We ran r2SCAN+rVV10 on the reaction [C6H6N]H* + Ru(EtCp)2 → [C6H6N]Ru(EtCp)* + EtCpH (Ru(EtCp)2 = bis(ethylcyclopentadienyl)ruthenium) at a full inhibitor layer of aniline (bound by aniline → aniline*; 3.3 per nm²), less one molecule per cell, on a-HfO₂ with 6.7 F/nm² (1.19 nm² periodic slab model) (remark: not checked against measurements; one patch of a glass that a learned potential made; other bonds change too; the slab has a lower form) and found that its reaction energy (from the separated reactants to the adsorbed products) is 1.11 eV and its reaction energy (from the separated reactants to the separated products) is 2.07 eV.